tetragonal HfAsBi (P4/nmm) by DFT (LDA) => electronic density of states near the Fermi level (within about 0.2 eV) 0.286 states/eV per atom
VRh2Ir (P4/mmm) by DFT-PBEsol => electronic density of states near the Fermi level (within about 0.2 eV) 0.555 states/eV per atom, mean magnitude of the group velocity on the Fermi surface 4.947 10⁵ m/s, shear modulus (VRH average) 196.6 GPa, modulus of elasticity (Hill average) 487.0 GPa, elastic stiffness constant C11 495.6 GPa, elastic stiffness constant C12 225.0 GPa
tetragonal Ta2Se (tantalum selenide) (P4/nmm), uniaxial strain ε = -0.8% along [110] by DFT-PBEsol => electronic density of states near the Fermi level (within about 0.2 eV) 0.680 states/eV per atom
NaZr2BiTe2 (R-3m) by BEEF-vdW => electronic density of states near the Fermi level (within about 0.2 eV) 0.443 states/eV per atom
trigonal Hf3S2Se2Te2 (P3m1), under biaxial strain of -1.5% in the (0001) plane by DFT (LDA) => electronic density of states near the Fermi level (within about 0.2 eV) 0.239 states/eV per atom
orthorhombic AlBAsSb (Pmm2), uniaxial strain ε = +4.5% along [001] by DFT-r2SCAN => electronic density of states near the Fermi level (within about 0.2 eV) 0.070 states/eV per atom, E_strain 17.31 meV/atom, uniaxial tensile stress (negative in compression) 6.009 GPa
orthorhombic CuInNO (Pmc2_1) by TASK => electronic density of states near the Fermi level (within about 0.2 eV) 0.520 states/eV per atom
cubic AuAl intermetallic (Pm-3m), keeping the PdAl lattice by DFT-HSE06 => electronic density of states near the Fermi level (within about 0.2 eV) 0.231 states/eV per atom, mean magnitude of the group velocity on the Fermi surface 12.29 10⁵ m/s
CrB-type yttrium monosilicide (Cmcm), under uniaxial strain of -4.5% in the [010] direction, other dimensions fixed by optPBE-vdW => electronic density of states near the Fermi level (within about 0.2 eV) 0.523 states/eV per atom, mean magnitude of the group velocity on the Fermi surface 4.357 10⁵ m/s, E_strain 31.31 meV/atom, uniaxial tensile stress (negative in compression) -10.68 GPa
cubic LiPdP (lithium palladium phosphide) (F-43m), keeping the CuPdP lattice by DFT-HSE06 => electronic density of states near the Fermi level (within about 0.2 eV) 0.422 states/eV per atom, mean magnitude of the group velocity on the Fermi surface 8.885 10⁵ m/s
CrNi2Ag (P4/mmm) by DFT-r2SCAN => electronic density of states near the Fermi level (within about 0.2 eV) 0.850 states/eV per atom, mean magnitude of the group velocity on the Fermi surface 3.366 10⁵ m/s
orthorhombic Ba2Sr3Pd intermetallic (Immm), under biaxial strain of -0.8% in the (001) plane by MS0 => electronic density of states near the Fermi level (within about 0.2 eV) 0.899 states/eV per atom, E_strain 0.793 meV/atom, mean biaxial stress (tension positive) -0.252 GPa
tetragonal MgTi2Zn intermetallic (P4mm), keeping the MgSc2Zn lattice by DFT-r2SCAN => electronic density of states near the Fermi level (within about 0.2 eV) 0.785 states/eV per atom, mean magnitude of the group velocity on the Fermi surface 2.892 10⁵ m/s, intraband plasma frequency ω_p (isotropic average) 3.247 eV, Drude ħω_p (ab-plane component) 3.060 eV, Drude plasma energy ħω_p along the c axis 3.593 eV, ρ × λ (directional average) 16.47 10⁻¹⁶ Ω m²
tetragonal Sc2Zr2FeRuCo2 (I4mm), under biaxial strain of +2.4% in the (001) plane by AM05 => electronic density of states near the Fermi level (within about 0.2 eV) 0.430 states/eV per atom, E_strain 17.38 meV/atom, mean biaxial stress (tension positive) 7.476 GPa
orthorhombic Mo4C3Si (Pmm2) by DFT-HSE06 => electronic density of states near the Fermi level (within about 0.2 eV) 0.264 states/eV per atom
tetragonal MgSc2CAs (P4/mmm), keeping the MgSc2CSb lattice by optB86b-vdW => electronic density of states near the Fermi level (within about 0.2 eV) 0.432 states/eV per atom